Simulation summary

GeC (space group P3m1, trigonal) | TPSS | density of states within about 0.2 eV of the Fermi level 0.190 states/eV per atom
Al2Hf5N3 (space group R-3m, rhombohedral), uniaxial [11-20] strain of +0.5% | DFT-PBEsol | density of states within about 0.2 eV of the Fermi level 0.343 states/eV per atom | energy relative to the unstrained cell 0.331 meV/atom | uniaxial stress, positive in tension 1.498 GPa
TiTaRe2Mo2 (space group Imm2), at 20 GPa | LAK | density of states within about 0.2 eV of the Fermi level 0.920 states/eV per atom
NiFe (space group Pm-3m) | mBEEF | density of states within about 0.2 eV of the Fermi level 1.157 states/eV per atom | spin polarisation near the Fermi level -73.72 % | largest spin moment on one atom 3.070 μB [measured: Fe0.5Ni0.5 (alloy, Fm-3m): ordered moment 2.6 μB (for Fe, neutron diffraction and magnetometry)]
AgLaO3 (space group Pm-3m, cubic), at the lattice parameters of LaCuO3 | DFT-PBEsol | density of states within about 0.2 eV of the Fermi level 0.143 states/eV per atom
CuNb (space group P4/mmm, tetragonal) | AM05 | density of states within about 0.2 eV of the Fermi level 0.868 states/eV per atom | mean Fermi velocity 5.097 10⁵ m/s
Pt4VSi5 (space group P3m1, trigonal), +2.4% equibiaxial strain in (0001) | DFT-PBEsol | density of states within about 0.2 eV of the Fermi level 0.375 states/eV per atom | energy relative to the unstrained cell 17.18 meV/atom | mean in-plane stress, positive in tension 7.006 GPa
TiNb3C2Ge2 (space group P3m1, trigonal) | DFT-PBEsol | density of states within about 0.2 eV of the Fermi level 0.477 states/eV per atom | shear modulus (Hill average) 92.64 GPa | Young's modulus (Hill average) 239.8 GPa | elastic constant C11 274.7 GPa | elastic constant C12 137.7 GPa | elastic constant C13 162.0 GPa
Ru5Ag4 (space group I4/mmm, tetragonal) | DFT-PBEsol | density of states within about 0.2 eV of the Fermi level 0.869 states/eV per atom
Y4PSb3 (space group Cmmm) | DFT-PBEsol | density of states within about 0.2 eV of the Fermi level 0.157 states/eV per atom
Ni3Fe4Pt (space group C2, monoclinic), uniaxial [100] strain of +3% | DFT-PBEsol | density of states within about 0.2 eV of the Fermi level 0.973 states/eV per atom | spin polarisation near the Fermi level -55.35 % | largest spin moment on one atom 2.700 μB | energy relative to the unstrained cell 7.822 meV/atom | uniaxial stress, positive in tension 6.719 GPa
WTi4C4N (space group R-3m, rhombohedral) | DFT (r2SCAN) | density of states within about 0.2 eV of the Fermi level 0.326 states/eV per atom
GePbC (space group I-4m2, tetragonal) | DFT (LDA) | density of states within about 0.2 eV of the Fermi level 0.544 states/eV per atom
Co2NiGa3 (space group P4/mmm), -0.5% biaxial strain in the (001) plane | OFR2 | density of states within about 0.2 eV of the Fermi level 0.456 states/eV per atom | energy relative to the unstrained cell -0.090 meV/atom | mean in-plane stress, positive in tension -0.260 GPa
Ga2Cu3Ni3 (space group Pmmm, orthorhombic), +1.5% equibiaxial strain in (010) | DFT (r2SCAN) | density of states within about 0.2 eV of the Fermi level 0.311 states/eV per atom | energy relative to the unstrained cell 3.059 meV/atom | mean in-plane stress, positive in tension 2.903 GPa
ZnCo2Gd3 (space group P4/mmm, tetragonal) | HISS | density of states within about 0.2 eV of the Fermi level 0.556 states/eV per atom | spin polarisation near the Fermi level -3.98 % | largest spin moment on one atom 6.988 μB
Ta4ZnSnC2 (space group P-6m2) | vdW-DF | density of states within about 0.2 eV of the Fermi level 0.513 states/eV per atom
Ag4PdCa5 (space group P4/mmm, tetragonal) | DFT (LDA) | density of states within about 0.2 eV of the Fermi level 0.586 states/eV per atom
InBSb2 (space group P3m1, trigonal) | hybrid DFT (HSE06) | density of states within about 0.2 eV of the Fermi level 0.266 states/eV per atom
WTa6 (space group C2/m, monoclinic), +1.5% equibiaxial strain in (010) | DFT (r2SCAN) | density of states within about 0.2 eV of the Fermi level 1.090 states/eV per atom | energy relative to the unstrained cell 6.283 meV/atom | mean in-plane stress, positive in tension 3.764 GPa
Fe3B2 (space group P4/mbm, tetragonal), P = 3 GPa | TASK | density of states within about 0.2 eV of the Fermi level 0.366 states/eV per atom | spin polarisation near the Fermi level -35.63 % | largest spin moment on one atom 2.669 μB
GaIn4AsBi4 (space group R3m), on the lattice of GaIn4AsSb4 | rMS-RPBEl | density of states within about 0.2 eV of the Fermi level 0.129 states/eV per atom
Al3CoW2 (space group R-3m, rhombohedral) | DFT-PBEsol | density of states within about 0.2 eV of the Fermi level 0.305 states/eV per atom
GaZr4SiC2 (space group P-6m2, hexagonal) | DFT (r2SCAN) | density of states within about 0.2 eV of the Fermi level 0.337 states/eV per atom
Pd3Ti (space group Pmmn, orthorhombic), -1.5% equibiaxial strain in (001) | DFT-PBEsol (remark: doubtful: the average over energy may be far from the value at the Fermi level itself, and can even change the other way) | density of states within about 0.2 eV of the Fermi level 0.454 states/eV per atom
SnPt7Pd (space group Imm2, orthorhombic) | WC | density of states within about 0.2 eV of the Fermi level 1.031 states/eV per atom
Re3S3Se2Te (space group P3m1, trigonal) | rev-vdW-DF2 | density of states within about 0.2 eV of the Fermi level 0.841 states/eV per atom | spin polarisation near the Fermi level 8.89 % | largest spin moment on one atom 0.473 μB
Ga3Pd4MgCa2 (space group P-4m2, tetragonal) | r2SCAN+SOC | density of states within about 0.2 eV of the Fermi level 0.412 states/eV per atom
Nb2Ag2SeS5 (space group Cm, monoclinic) | WC | density of states within about 0.2 eV of the Fermi level 0.064 states/eV per atom
Mn3Ge (space group Pm-3m), +1.5% uniaxial strain along [001] | WC | density of states within about 0.2 eV of the Fermi level 1.129 states/eV per atom | mean Fermi velocity 1.867 10⁵ m/s | spin polarisation near the Fermi level 61.89 % | largest spin moment on one atom 1.664 μB | magnetocrystalline anisotropy (positive for an easy axis) -0.031 meV/atom | magnetocrystalline anisotropy per volume (positive for an easy axis) -0.416 MJ/m³ [measured: unstrained Mn3Ge (D0_19, P63/mmc): ordered moment 2.4 μB (for Mn, 77 K, composition Mn3.4Ge); unstrained Mn3Ge (D0_22, I4/mmm): magnetic anisotropy constant 0.91 MJ/m³ (298 K)]
cubic Laves phase Pt2Pu | WC | density of states within about 0.2 eV of the Fermi level 2.668 states/eV per atom | spin polarisation near the Fermi level 85.36 % | largest spin moment on one atom 4.913 μB
Li3Pd7 (space group C2/m, monoclinic) | DFT (r2SCAN) | density of states within about 0.2 eV of the Fermi level 0.730 states/eV per atom